Simulation summary

When Ag₃VS₂Se₂ (Cmm2) is calculated with DFT (PBEsol) (remark: without LO-TO splitting), the highest zone-center phonon is 393 cm-1.
When Au3Ge (Pm-3m) is calculated with DFT (r2SCAN), the volume is 17.8 Å³/atom.